B1 MgO, Ag_Mg defect, spin magnetic moments of 1 and 0 μB in charge states 0 and -1, respectively | r2SCAN (remark: this method missed its lab check) | transition level ε(0/−) measured from the VBM: 2.08 eV | transition level ε(0/−) measured down from the CBM: 3.61 eV
beta-Ga2O3, C_O–Ga_i center, minimum-energy configuration at every charge state | HSE06 (remark: its two charges lie on unlike sites or axes; not checked against measurements) | transition level ε(3+/+) measured from the VBM: 1.98 eV | pressure coefficient of the (+3/+1) charge transition level with respect to the valence band edge: 1 meV/GPa | pressure coefficient of E_C − ε(+3/+1): 46 meV/GPa